{"formula": "the gas-phase dissociation TaEtCl4⁻ → TaCl4⁻ + C2H5", "xc": "ωB97M-V//ωB97X-D3(BJ)", "remark": "not checked against measurements; a ground state's spin is unsure", "dissociation energy D_0 [eV]": 2.51}
{"formula": "gas-phase reaction RhBr2⁻ → RhBr⁻ + Br", "xc": "ωB97M-V//ωB97X-D3(BJ)", "remark": "not checked against measurements", "dissociation energy D_0 [eV]": 4.34}